formula, symmetry, system, method, remark, result
Al4AsS3, I4/mmm, -, optPBE-vdW, -, formation energy -0.6 eV/atom
A15 Nb₃Ir, -, "+1% biaxial strain in the (001) plane, other dimensions held", HSE06, -, lowest optical phonon at the zone centre (negative if imaginary) 118.5 cm⁻¹
TiVGe, I4/mmm, +0.5% uniaxial strain along [100], PBEsol, -, "density of states within about 0.2 eV of the Fermi level 0.565 states/eV per atom; energy relative to the unstrained cell 0.046 meV/atom; uniaxial stress, positive in tension 0.192 GPa"
Al₄P₃As, Amm2, -, TASK, -, hole mass (harmonic mean over directions) 0.392 m_e
stannite-type Cu₂HgSnTe₄, -, -, vdW-DF2, -, volume 35 Å³/atom
HfNbIn, I4mm, -, r2SCAN, -, formation energy -0.1 eV/atom
TaW₃, P2/m, -, EAM (force field), -, volume 16 Å³/atom
Cu4Zn2Si2SeS7, Pm, -, HSE06, -, volume 19 Å³/atom
MgScPt, Cmcm, -, r2SCAN, -, formation energy -1.0 eV/atom
L12 MnNi3, Pm-3m, -, RPA@PBEsol, doubtful: it includes the strain energy of another functional's geometry, formation energy -0.1 eV/atom
Sn₂Pb₅Si, R3m, -, r2SCAN, -, density of states within about 0.4 eV of the Fermi level 0.216 states/eV per atom; shear modulus (Hill average) 15.53 GPa; Young's modulus (Hill average) 40.56 GPa; elastic constant C11 57.50 GPa; elastic constant C12 24.15 GPa; elastic constant C13 21.64 GPa
ZrIr₂SSe₅, Cm, -, SCAN, -, density of states within about 0.2 eV of the Fermi level 0.470 states/eV per atom
FePdPt₂, P4/mmm, "+1.5% uniaxial strain along [110], other dimensions held", PBEsol, doubtful, spin polarisation near the Fermi level -43.70 %
Y₃PtZn₂, P3̄m1, -, HSE06, -, formation energy -0.7 eV/atom
HfTi₃Si₂C₆, P3m1, +0.75% biaxial strain in the (0001) plane, r2SCAN-L, -, calculated band gap 0.9 eV
Sr₂Cu₂MgO₂Se₂, I4/mmm, -, r2SCAN, without LO-TO splitting, highest zone-center phonon 549 cm-1